According to DFT-r2SCAN, Pd2Ta3 (I4/mmm, tetragonal) has a mean density of states in a window of roughly ±0.2 eV centred on EF of 0.657 states/eV per atom. According to MACE-MPA-0 (machine-learned potential), In4GaP4Sb (Imm2) has an average volume per atom of 27.2 Å3/atom. At the r2SCAN-L level, CuNiMg2 (Fm-3m, cubic) shows a mean density of states in a window of roughly ±0.2 eV centred on EF of 0.428 states/eV per atom and a mean Fermi velocity ⟨vF⟩ of 7.683 10⁵ m/s. At the MACE-MPA-0 (machine-learned potential) level, V2Ti3C3N2 (I4/mmm, tetragonal) shows a C44 of 154.2 GPa, a Poisson's ratio from the Hill-averaged bulk and shear moduli of 0.236, a polycrystalline longitudinal elastic wave velocity vl of 9.960 km/s, a polycrystalline transverse sound velocity of 5.857 km/s and a Debye temperature from elastic wave velocities of 911.1 K.